- perovskite SrTiO3 containing 1 Sr vacancy and 2 interstitial H per 8 formula units, most favorable arrangement found, cell and ions relaxed, space group Pm, pseudo-cubic axes with a ≤ b ≤ c, monodomain fixed-strain response at 0 K: r²SCAN+rVV10 with PBEsol's Born charges and ε∞ (remark: this method missed its lab check; the cell is polar, so this may be a frozen ferroelectric's response; omits the quantum motion that keeps real SrTiO3 non-polar) lowest principal value of the static dielectric constant κ 35.7, second-largest eigenvalue of the total (electronic + ionic) dielectric tensor 109, static dielectric constant εs (largest principal component) 182